First-principles data

Sc$_2$MgHf (#123)
functional: r²SCAN
elongation of the equilibrium shape: 1
flatness of the equilibrium shape: 1.22
share of the equilibrium shape on its main form of face: 26 %
mean surface energy of the equilibrium shape: 1.29 J/m²
formation energy of a 5 nm particle: 0.224 eV per atom
sphericity of the equilibrium shape: 0.94

DyZnSn (#194)
functional: r²SCAN
elongation of the equilibrium shape: 1
flatness of the equilibrium shape: 1.136
mean surface energy of the equilibrium shape: 1.14 J/m²
formation energy of a 5 nm particle: -0.479 eV per atom
sphericity of the equilibrium shape: 0.94

EuNb8O14 (Pbam)
functional: r²SCAN
elongation of the equilibrium shape: 1
flatness of the equilibrium shape: 1.14
share of the equilibrium shape on its main form of face: 34 %
mean surface energy of the equilibrium shape: 1.464 J/m²
formation energy of a 5 nm particle: -2.618 eV per atom
sphericity of the equilibrium shape: 0.94

Hf$_2$ZrN$_2$ (#166)
functional: r²SCAN
elongation of the equilibrium shape: 1.13
flatness of the equilibrium shape: 1
share of the equilibrium shape on its main form of face: 94 %
mean surface energy of the equilibrium shape: 1.75 J/m²
formation energy of a 5 nm particle: -1.391 eV per atom
sphericity of the equilibrium shape: 0.83

Hf$_3$TiN$_2$ (#38)
functional: r²SCAN
elongation of the equilibrium shape: 1.03
flatness of the equilibrium shape: 1.02
share of the equilibrium shape on its main form of face: 27 %
mean surface energy of the equilibrium shape: 2.243 J/m²
formation energy of a 5 nm particle: -1.093 eV per atom
sphericity of the equilibrium shape: 0.94

Y$_2$FeAl$_4$Ge$_2$ (#139)
functional: r²SCAN
elongation of the equilibrium shape: 1
flatness of the equilibrium shape: 1.48
share of the equilibrium shape on its main form of face: 40 %
mean surface energy of the equilibrium shape: 1.16 J/m²
formation energy of a 5 nm particle: -0.404 eV per atom
sphericity of the equilibrium shape: 0.88

Na$_4$CrO$_4$ (#2)
functional: r²SCAN
elongation of the equilibrium shape: 1.12
flatness of the equilibrium shape: 1.13
share of the equilibrium shape on its main form of face: 26 %
mean surface energy of the equilibrium shape: 0.619 J/m²
formation energy of a 5 nm particle: -1.837 eV per atom
sphericity of the equilibrium shape: 0.90

KCuTe (#194)
functional: r2SCAN+rVV10
elongation of the equilibrium shape: 1.01
flatness of the equilibrium shape: 1
mean surface energy of the equilibrium shape: 0.47 J/m²
formation energy of a 5 nm particle: -0.582 eV per atom
sphericity of the equilibrium shape: 0.938